Simulation summary

| Crystal | Space group | System | Method | Remark | Formation energy [eV] |
|---|---|---|---|---|---|
| YSc2Pd4In | R-3m | neutral Sc-on-Y antisite, 32-atom cell, from the pure elements | LDA | doubtful: it includes the strain energy of another functional's geometry | 0.00 |
| tetragonal Ca₂Pd₄InSb₃ | P-4m2 | In_Sb⁰ center (4-fold site), 30-atom supercell, referenced to the pure elements | PBEsol | - | 0.08 |
| orthorhombic BaSrZnAs₂ | Cmc2₁ | V_As⁰ center (6-fold site), 30-atom supercell, referenced to the pure elements | r2SCAN | - | 3.35 |
| Nb2WSe2Te4 | P3m1 | neutral W-on-Te antisite (site 4 of 4), 36-atom cell, from the pure elements | TM | doubtful: it includes the strain energy of another functional's geometry | 3.90 |
| HfSnS2Te2 | P3m1 | neutral S vacancy (site 1 of 4), 36-atom cell, from the pure elements | MACE-MPA-0 (machine-learned potential) | doubtful: it includes the strain energy of another functional's geometry | 2.82 |
| tetragonal Fr₂TaSCl₅ | I4mm | Clᵢ⁰ center, 36-atom supercell, referenced to the pure elements | HSE06 | doubtful: it includes the strain energy of another functional's geometry | 2.41 |
| tetragonal V₂Cr₃ | I4/mmm | Vac_Cr⁰ center (14-fold site), supercell size: 25 atoms, chemical potential limit: V-rich | MACE-MPA-0 (machine-learned potential) | - | 3.16 |
| monoclinic HfGe₂Si₃N₈ | C2/m | V_N⁰ center (next to 2 Ge and 2 Si), 56-atom supercell, referenced to the pure elements | r2SCAN | - | 3.84 |
| Sn5Ge4Si7 | Pm | neutral Sn vacancy (next to 1 Ge, 2 Si and 1 Sn), 32-atom cell, from the pure elements | MS1 | doubtful: it includes the strain energy of another functional's geometry | 1.04 |
| tetragonal RuPtGa₂ | P4/mmm | Ru_Ga⁰ center, 32-atom supercell, referenced to the pure elements | PBEsol | - | 2.43 |
| Ru3CoAgAl5 | Cm | neutral Al vacancy (next to 2 Ag, 4 Al, 1 Co and 3 Ru), 30-atom cell, from the pure elements | PET-OMat-S (machine-learned potential) | - | 1.82 |
| monoclinic Y₄AuAsSe₂ | P2/m | As_Se⁰ center (site 1 of 2), 32-atom supercell, referenced to the pure elements | PET-OMat-S (machine-learned potential) | - | 0.68 |